First-principles data

rhombohedral SbSe2 (No. 166) / r²SCAN+rVV10 / D(EF) with spin-orbit interaction 0.63 per eV per atom
Mg3ZrPt4 (Pmma) / DFT (r2SCAN) / D(EF) with spin-orbit interaction 0.25 per eV per atom / E_coh with spin-orbit coupling 4.86 eV per atom
tetragonal AuMg5Zn2 (No. 140) / DFT (r2SCAN) / D(EF) with spin-orbit interaction 0.24 per eV per atom
Y5IrTe4 (I4/mmm) / r²SCAN+rVV10 / D(EF) with spin-orbit interaction 0.50 per eV per atom